Computed values

triple perovskite Ir2Ba3NaO9 in P63/mmc, #194 was studied in r2SCAN meta-GGA, where its abs(C_Q) for Ir equals 291 MHz and its highest-frequency Ir NQR line equals 145 MHz.
Within r2SCAN meta-GGA, NaAc4AuO8 in Cmmm is found to have an abs(C_Q) for Au of 326 MHz and a highest-frequency Au NQR line of 163 MHz.
Within r2SCAN+rVV10, Tl2BiSbTe4 in P2/m is found to have an abs(C_Q) for Sb of 10.8 MHz and a highest-frequency Sb NQR line of 2.94 MHz.
Within r2SCAN+rVV10, HfHgS2 in R3m, #160 is found to have an abs(C_Q) for Hf of 209 MHz and a highest-frequency Hf NQR line of 44.7 MHz.
Within r2SCAN meta-GGA, SnZn2AuSr in Imm2, #44 is found to have an abs(C_Q) for Au of 192 MHz and a highest-frequency Au NQR line of 103 MHz.
OsKBr6 in R-3m, #166 was studied in r2SCAN+rVV10, where its abs(C_Q) for Os equals 62.1 MHz and its highest-frequency Os NQR line equals 31.0 MHz.
Within r2SCAN+rVV10, PdLa6Sb2 in P-62m, #189 is found to have an abs(C_Q) for Sb of 11.2 MHz and a highest-frequency Sb NQR line of 3.26 MHz.
Within r2SCAN meta-GGA, CsIrPbH6 in P3m1 is found to have an abs(C_Q) for Ir of 158 MHz, a highest-frequency Ir NQR line of 79.0 MHz, an EFG V_zz (Pb) of 3.87 ×10²¹ V/m² and a (V_xx − V_yy)/V_zz at the Pb site of 0.00.